Formula; Space group; Theory; Result
triclinic C18H8B2N4S4; P-1; r²SCAN+rVV10; "elastic modulus c11 20.0 GPa; elastic modulus c12 11.2 GPa; elastic modulus c13 5.4 GPa; elastic modulus c22 35.0 GPa; elastic modulus c23 11.4 GPa; elastic modulus c33 22.3 GPa"
monoclinic Cr1 S6 V2; P2/c; r²SCAN+rVV10; "elastic modulus c11 43.2 GPa; elastic modulus c12 13.1 GPa; elastic modulus c13 36.1 GPa; elastic modulus c22 108 GPa; elastic modulus c23 17.1 GPa; elastic modulus c33 76.9 GPa"
γ-Zn3(PO4)2; -; DFT-r2SCAN; elastic modulus c46 1.2 GPa
monoclinic Cr2 Cu1 O5; C2/c; r²SCAN+U; "elastic modulus c11 410 GPa; elastic modulus c12 131 GPa; elastic modulus c13 117 GPa; elastic modulus c22 288 GPa; elastic modulus c23 107 GPa; elastic modulus c33 245 GPa"
triclinic C9H14N4O; P-1; r²SCAN+rVV10; "elastic modulus c44 9.3 GPa; elastic modulus c55 11.5 GPa; elastic modulus c66 7.8 GPa; elastic modulus c14 -3.7 GPa; elastic modulus c15 6.5 GPa; elastic modulus c16 -2.9 GPa"
orthorhombic Ag1 N1 Y3; Imma; DFT-r2SCAN; "elastic modulus c11 148 GPa; elastic modulus c12 64.5 GPa; elastic modulus c13 45.5 GPa; elastic modulus c22 138 GPa; elastic modulus c23 68.7 GPa; elastic modulus c33 166 GPa"
triclinic H14 Na1 O24 P8 Sc3; P-1; DFT-r2SCAN; "elastic modulus c44 27.1 GPa; elastic modulus c55 18.0 GPa; elastic modulus c66 18.0 GPa; elastic modulus c14 -1.7 GPa; elastic modulus c15 -7.2 GPa; elastic modulus c16 -6.9 GPa"
orthorhombic Au1 Cu1 In2 S4; Fmm2; DFT-r2SCAN; "elastic modulus c11 133 GPa; elastic modulus c12 25.8 GPa; elastic modulus c13 46.2 GPa; elastic modulus c22 74.9 GPa; elastic modulus c23 39.3 GPa; elastic modulus c33 67.8 GPa"
orthorhombic As2 Mn1 Rh1; Pmc21; DFT-r2SCAN; "elastic modulus c11 142 GPa; elastic modulus c12 56.2 GPa; elastic modulus c13 59.8 GPa; elastic modulus c22 151 GPa; elastic modulus c23 75.7 GPa; elastic modulus c33 158 GPa"
YAg2O4; C2/c; DFT-r2SCAN; "elastic modulus c44 43.9 GPa; elastic modulus c55 61.3 GPa; elastic modulus c66 54.5 GPa; elastic modulus c15 -23.7 GPa; elastic modulus c25 -0.1 GPa; elastic modulus c35 9.7 GPa"
monoclinic Au1 Ge1 Se3; C2/m; r²SCAN+rVV10; elastic modulus c46 2.1 GPa
orthorhombic Cu3 Si1; Pmmm; DFT-r2SCAN; "elastic modulus c44 68.8 GPa; elastic modulus c55 14.3 GPa; elastic modulus c66 30.4 GPa"
LaY3N4; P2/c; DFT-r2SCAN; elastic modulus c46 -1.0 GPa
triclinic As4 O9 Sm2; P-1; DFT-r2SCAN; "elastic modulus c44 25.2 GPa; elastic modulus c55 16.4 GPa; elastic modulus c66 36.6 GPa; elastic modulus c14 -2.6 GPa; elastic modulus c15 0.5 GPa; elastic modulus c16 -3.2 GPa"
monoclinic Ba1 O9 Te4; C2/c; DFT-r2SCAN; "elastic modulus c44 23.5 GPa; elastic modulus c55 12.8 GPa; elastic modulus c66 10.9 GPa; elastic modulus c15 -6.9 GPa; elastic modulus c25 2.3 GPa; elastic modulus c35 4.7 GPa"
tetragonal Cu4 Ge1 Si3 Sr2; P-4m2; DFT-r2SCAN; "elastic modulus c11 154 GPa; elastic modulus c12 40.0 GPa; elastic modulus c13 62.9 GPa; elastic modulus c33 141 GPa; elastic modulus c44 56.2 GPa; elastic modulus c66 42.2 GPa"